First-principles data

Compound	Space group	System	Method	Remark	Result
1T-SiTe₂	-	Au-for-Si substitution (AuSi), 11.1% Au doping	rVV10	-	lattice parameter a 3.863 Å; cell length c 6.629 Å; mean dopant-site bond length (CN = 6) 2.821 Å; per-atom volume change ΔV/V0 -0.334 %
Li3CuCl4	R3m	-	HSE06	-	calculated lowest direct bandgap 3.660 eV
Ba₅NbN₄F₂	Amm2	-	HSE06	-	electronic density of states near the Fermi level (within about 0.4 eV) 0.160 states/eV per atom
Fe₄Pt₅ intermetallic	I4/mmm	(110)-oriented surface, 11.4 Å thick film	r2SCAN	-	average nearest-neighbor distance ⟨dNN⟩ 2.629 Å; film thickness (nucleus to nucleus) 9.576 Å; shortest interatomic contact 2.595 Å
Na2GeHfSe4	P2/m	neutral Ge-on-Hf antisite, 32-atom cell	HSE06	-	calculated widest DOS gap near the Fermi level EF 1.541 eV; calculated ε(lowest unoccupied) − ε(highest occupied) 0.000 eV
LaAu3In4	P4/mmm	-	r2SCAN	-	lattice parameter a 4.544 Å; cell length c 9.234 Å
CoNiCu₃Al₅ intermetallic	P4mm	Cd-for-Al substitution (CdAl) (site 5 of 5), 1 in every 20 substituted	PBEsol	-	electronic density of states near the Fermi level (within about 0.4 eV) 0.286 states/eV per atom; spin polarization ratio near the Fermi energy -5.38 %; net magnetic moment of the simulation cell (spin only) 2.034 μ_B; largest single-site spin moment (m_max) 0.555 μ_B
Cr₃Rh₅ intermetallic	Amm2	-	PBEsol+DMFT	-	largest persistent d-electron local moment in the paramagnet 1.849 μ_B; maximum equal-time d-shell moment 2.783 μ_B; ratio of the quasiparticle effective mass to the band mass 2.346
titanium indium nitride (Ti₂In₂N)	R-3m	(10-11)-oriented surface, 10.8 Å thick film	HSE06	-	electronic density of states near the Fermi level (within about 0.2 eV) 0.422 states/eV per atom
ScPtCu	I4mm	-	PBEsol	-	formation energy -0.72 eV atom⁻¹
Sc2ZnVO6	P1	N substituting for O (site 3 of 6), 1 in 18	PBEsol	-	net magnetic moment of the simulation cell (spin only) 2 μ_B; largest single-site spin moment (m_max) 0.767 μ_B
scandium copper phosphide (ScCu₄P₂)	R-3m	(11-20)-oriented surface, 7.8 Å thick film	r2SCAN+rVV10	-	surface energy γ 1.44 J m-2
cesium strontium manganese bromide (Cs₂SrMnBr₆)	P-3m1	-	r2SCAN	-	largest single-site spin moment (m_max) 4.620 μ_B
Cu2Al	Cmcm	(001) surface, 4.2 Å film	r2SCAN	-	electron work function 4.83 eV
Sr₄MgLa intermetallic	Amm2	-	vdW-DF-C09	-	calculated band-gap energy 0.00 eV
magnesium mercury telluride (MgHg₆Te₇)	Cm	neutral interstitial Te (Teᵢ), 42 atoms per supercell, pure elements as reference	optPBE-vdW	doubtful: it includes the strain energy of another functional's geometry	ΔEf 1.59 eV
Ga₈Sb₇P	P3m1	-	HSE06	-	calculated band-gap energy 0.45 eV
Ni₂CuAl₂ intermetallic	P3m1	-	TM	doubtful: it includes the strain energy of another functional's geometry	formation energy -0.28 eV atom⁻¹
Li₄SSe	P4/mmm	neutral antisite Se on the S sublattice (SeS), 48 atoms per supercell, pure elements as reference	MACE-MPA-0 (machine-learned potential)	-	ΔEf 0.19 eV
InGa₆P₄As₃	Cm	neutral As vacancy (VAs) (site 3 of 3), 42 atoms per supercell, pure elements as reference	r2SCAN	doubtful	ΔEf 3.81 eV
titanium germanide (Ti₂Ge)	P-62m	(10-10)-oriented surface, 11.9 Å thick film	r2SCAN+SOC	-	electron work function 3.96 eV
BaMgAu2Zn2	P-3m1	(10-10) surface, 11.7 Å film	HISS	doubtful	electronic density of states near the Fermi level (within about 0.2 eV) 0.374 states/eV per atom
In₂Ga₂P₃As(010)	Cm	4.0 Å thick film	HSE06	-	conduction band minimum below the vacuum level 3.45 eV
Bi₅SbSe₃Te₆	Cm	2D sheet, number of layers: 2	HSE12	doubtful	conduction band minimum below the vacuum level 4.74 eV
yttrium molybdenum nitride (YMoN₃)	P2₁/m	(110)-oriented surface, 11.9 Å thick film	LDA	doubtful: it includes the strain energy of another functional's geometry	surface energy γ 1.18 J m-2
Li₂SiF₆	P321	-	optB88-vdW	-	effective mass of electrons 0.67 m_e
Sc₃Ru₂Au intermetallic	P4/mmm	(110)-oriented surface, 9.2 Å thick film	HSE06	-	electron work function 3.97 eV
MgZn₃SeTe₃(010)	Cm	4.3 Å thick film	PET-OMAD-S (machine-learned potential)	-	surface energy γ 0.26 J m-2
ZnSiO₃	Ibam	Sn-for-Si substitution (SnSi), 25% Sn doping	PBEsol	-	calculated widest DOS gap near the Fermi level EF 2.515 eV; calculated ε(lowest unoccupied) − ε(highest occupied) 2.515 eV
LuInO3	Pnma	(001) surface, 10.8 Å film	PBEsol	-	conduction band minimum below the vacuum level 4.27 eV
MgRu2Ge2	I4/mmm	(100) surface, 4.2 Å film	r2SCAN+SOC	doubtful	electronic density of states near the Fermi level (within about 0.2 eV) 1.050 states/eV per atom
MoMnAs	-	(110) film, about 8 Å thick (on the ordered crystal's own axes), with Fe for the outermost Mn	HSE06	-	calculated band-gap energy 0.00 eV